Simulation summary

amorphous phase of InGaZnO4, reaction Zn-O + H2S → Zn-SH + H-O of one molecule with one Zn-O bond, at one 2.06 Å bond picked as typical, with the attacked Zn bonded to 5 O, and the leaving O to 1 Ga, 1 Zn and 2 In at angles of 95°, 104° and 125° to the bond by r²SCAN on r²SCAN+rVV10 geometries (remark: the same calculation in r2SCAN+rVV10 missed its lab check on reaction energies; a learned potential made the glass; other bonds change too; the search is unsure in glasses with a metal; the molecule falls apart with no barrier; includes a lasting rearrangement of the glass) -> overall reaction energy from the free gas molecule and guest-free glass to the product (negative if downhill) 2.08 eV
a-Ga-Zn-O (cation ratio Ga:Zn = 1:2), Zn atom (bonded to 4 O at 1.87 to 2.20 Å), quenched sample no. 6, free of defects by r²SCAN with semicore states (remark: such values missed their lab check; a learned potential made the glass; the sign means little, as η is near 1) -> nuclear quadrupole coupling constant C_Q of ⁶⁷Zn -41.8 MHz